- V$_3$Mo$_3$Sb$_2$(10$\bar{1}$0) surface [R32, no. 155], 8.1 Å thick layer: GGA-PBEsol DOS within ~0.2 eV of E$_F$ 0.929 states/eV per atom
- ScPd(010) surface [Cmcm, no. 63], 9.8 Å thick layer: r²SCAN work function 3.43 eV
- Au$_2$Cu$_2$SnBi [I4mm, no. 107], Ag-for-Au substitution (next to 1 Au, 4 Bi, 4 Cu and 1 Sn), site fraction 1/10: HSE DOS within ~0.4 eV of E$_F$ 0.295 states/eV per atom
- HfAuN(010) surface [Pmmn, no. 59], 10.1 Å thick layer: r²SCAN+SOC (remark: doubtful) DOS within ~0.2 eV of E$_F$ 0.267 states/eV per atom
- Sr5SnSe6 [C2/m]: GGA-PBEsol (remark: doubtful) hole effective mass (harmonic mean over directions) 2.235 m0
- SbTeCl [P3m1], sheet, 2 layers: rVV10 electron band mass 0.20 m0
- MoInO4 [C2/c]: HSE computed band gap 0.00 eV
- Sc4FeCu3 [Pmmm]: GGA-PBEsol volume per atom 16.0 Å³ per atom